First-principles data

| Compound | Space group | Theory | Remark | Formation energy from the elements [eV/atom] |
|---|---|---|---|---|
| trigonal Mg4 Se1 Te3 | P3m1 | RPBE | - | -0.98 |
| orthorhombic Fe2 Ge5 Mg5 | Cmcm | DFT (PBE) | - | -0.13 |
| cubic boron arsenide | - | DFT (PBE) | - | -0.03 |
| trigonal Cd3 S1 Te2 | P3m1 | PET-OMAD-S+D3(BJ) (machine-learned potential) | - | -0.36 |
| rhombohedral Fe1 Ir3 Sn4 | R3 | PET-OMat-S (machine-learned potential) | not the ground state | 0.00 |
| monoclinic F7 Mn1 Ta1 | P21/m | PBE+U | - | -3.38 |
| CuAuGa2Se4 | I-4 | TPSS | doubtful: it includes the strain energy of another functional's geometry | -0.35 |
| monoclinic Ga3 P2 Sb1 | P2/m | r2SCAN meta-GGA | - | 0.07 |
| La2BiSb3 | Aem2 | DFT (PBEsol) | - | -0.84 |
| orthorhombic F2 O1 Sr2 | Cmmm | DFT (PBEsol) | - | -3.24 |
| rhombohedral yttrium indium oxide (YInO3) | R32 | DFT-LDA | - | -2.91 |
| TaNb3O8 | C2/m | r2SCAN meta-GGA | doubtful: it includes the strain energy of another functional's geometry | -2.82 |
| Mo3TiSe8 | Pmm2 | PBE+D3(BJ) | - | -0.73 |
| orthorhombic Ba2 Bi2 Zn1 | Ibam | PET-OMat-S (machine-learned potential) | - | -0.73 |
| tetragonal Ag1 Co1 | P4/nmm | DFT (PBE) | - | 0.22 |
| trigonal C2 Hf1 Mo1 | P-3m1 | DFT-LDA | - | -0.14 |